First-principles data

At the r²SCAN+rVV10 level, Ge1 Se5 Y5 [#12] shows a reflectivity (450 nm) of 24 %, a reflectivity (550 nm) of 23 %, a reflectivity (633 nm) of 28 % and a reflectivity (650 nm) of 28 %.

At the r²SCAN level, Cu2 Hf1 In2 Pd2 Ti1 [#115] shows a mean interband ε″ (800–2500 nm) of 29.

At the r²SCAN+U+rVV10 level, cobalt(II) hexafluoroantimonate [#2] shows a largest local spin moment inside an integration sphere of 2.66 Bohr magnetons.

According to r²SCAN, Cu1 Sn2 Zr6 [#189] has a plasma energy of 3.10 eV, an RMS Fermi velocity of 3.09 ×10⁵ m/s, a ρλ of 16.5 ×10⁻¹⁶ Ω m², a smallest intraband plasma frequency of 1.84 eV, a highest plasma frequency ωp in any direction of 4.70 eV and a ρλ product along the best axis of 7.38 ×10⁻¹⁶ Ω m².

At the r²SCAN level, Au3 In1 Zr4 [#123] shows an enthalpy of formation of -0.50 eV atom⁻¹.

According to r²SCAN, Al1 Ga3 Zn1 [#2] has a hyperbolic bandwidth of 0.00 eV and a mean interband ε″ (800–2500 nm) of 70.

According to r²SCAN, Ba2 In1 O6 Pt1 [#225] has an optical dielectric constant (real part, 633 nm) of 4.4 and an imaginary part of the dielectric constant at a wavelength of 633 nm of 2.3.

According to r²SCAN, Au2 Ni1 Sc3 Zn3 [#189] has a per-atom electron population of the occupied Zn(3d) states of 10 and a barycentre of the filled part of the Zn 3d band referenced to the Fermi energy of -7.31 eV.

At the r²SCAN level, Ag3 F8 Pu1 [#12] shows a DOS at the Fermi level (SOC included) of 0.67 per eV per atom.

According to r²SCAN+rVV10 shifted to the HSE06 gap, At2 Sn2 Te1 [#166] has a calculated absorption onset relative to the band gap of 0.44 eV, a direct absorption onset at α = 10 μm⁻¹ of 1.75 eV, a direct absorption coefficient at 589 nm of 29 per μm and a photovoltaic efficiency limit of a 0.5 μm film from direct optical transitions of 21.2 %.

According to r²SCAN, Mg2HfO4 [C2/m] has an effective electron mass in the b direction of 0.39 m_0, an electron effective mass at 31° from the c axis of 0.61 m_0 and an effective electron mass at 31° to the a* axis of 0.92 m_0.

According to r²SCAN, Cu1 In2 La1 Pd4 [#166] has a per-atom electron population of the occupied La(5d) states of 1.9, a barycentre of the filled part of the La 5d band referenced to the Fermi energy of -2.10 eV, a per-atom electron population of the occupied La(4f) states of 0.2, a barycentre of the filled part of the La 4f band referenced to the Fermi energy of -1.86 eV, a per-atom electron population of the occupied Pd(4d) states of 9.4 and a barycentre of the filled part of the Pd 4d band referenced to the Fermi energy of -3.12 eV.